Q: What does r²SCAN give for Mn2PtNi (Pmmm, no. 47) (biaxially strained by +1% in the (001) plane) (remark: doubtful)?
A: The density of electronic states g(E) within roughly 0.2 eV on either side of the Fermi level is 1.292 states/eV per atom and the mean magnitude of the group velocity on the Fermi surface is 2.184 10⁵ m/s.

Q: What does rSCAN give for Ta4NbN5 (P-6m2, no. 187)?
A: The density of electronic states g(E) within roughly 0.2 eV on either side of the Fermi level is 0.034 states/eV per atom.

Q: What does PBEsol give for MnFePd3Ni3 (Amm2, no. 38) (biaxially strained by +3% in the (001) plane)?
A: The density of electronic states g(E) within roughly 0.2 eV on either side of the Fermi level is 0.710 states/eV per atom, the spin polarisation near the Fermi level is -47.18 %, the maximum site-projected spin moment is 3.562 Bohr magnetons, the energy difference ΔE with respect to the unstrained lattice is 14.70 meV atom⁻¹ and the ⟨σ∥⟩ (tension positive) is 5.982 GPa.

Task: estimate the PBEsol result for Sb3InO4Se2 (Amm2, no. 38) (at 4 gigapascals).
Answer: density of electronic states g(E) within roughly 0.2 eV on either side of the Fermi level 0.082 states/eV per atom

Task: estimate the AM05 result for ThCr2Si2-type LaPd2As2 (+4.5% (001) biaxial strain, out-of-plane dimension fixed).
Answer: density of electronic states g(E) within roughly 0.2 eV on either side of the Fermi level 0.358 states/eV per atom

Task: estimate the TPSS result for CuSbS2 (R3m, no. 160) (at 4 gigapascals).
Answer: density of electronic states g(E) within roughly 0.2 eV on either side of the Fermi level 0.570 states/eV per atom and mean magnitude of the group velocity on the Fermi surface 4.892 10⁵ m/s

Task: estimate the PBEsol result for Ni2AgSn (Fm-3m) (-1.5% uniaxial strain along [111]).
Answer: density of electronic states g(E) within roughly 0.2 eV on either side of the Fermi level 0.547 states/eV per atom, mean magnitude of the group velocity on the Fermi surface 6.325 10⁵ m/s, energy difference ΔE with respect to the unstrained lattice 2.292 meV atom⁻¹ and uniaxial stress σ (positive in tension) -3.494 GPa

Q: What does r²SCAN+rVV10 give for Ge2SbGaTe5 (P3m1, no. 156) (biaxially strained by -0.75% in the (0001) plane)?
A: The density of electronic states g(E) within roughly 0.2 eV on either side of the Fermi level is 0.277 states/eV per atom.

Q: What does r²SCAN give for rutile IrO2 (under uniaxial strain of -1% in the [001] direction)?
A: The density of electronic states g(E) within roughly 0.2 eV on either side of the Fermi level is 0.473 states/eV per atom, the energy difference ΔE with respect to the unstrained lattice is 1.708 meV atom⁻¹ and the uniaxial stress σ (positive in tension) is -5.143 GPa.

Task: estimate the SCAN result for CoNiSi4 (R-3m) (+1% biaxial strain in the (0001) plane).
Answer: density of electronic states g(E) within roughly 0.2 eV on either side of the Fermi level 0.172 states/eV per atom

Q: What does PBE give for RuCu2Al (P4/mmm, no. 123)?
A: The density of electronic states g(E) within roughly 0.2 eV on either side of the Fermi level is 0.690 states/eV per atom and the mean magnitude of the group velocity on the Fermi surface is 3.199 10⁵ m/s.

Q: What does PBE give for a two-dimensional structure of TaMoS2Se2 (remark: doubtful)?
A: The density of electronic states g(E) within roughly 0.2 eV on either side of the Fermi level is 0.465 states/eV per atom.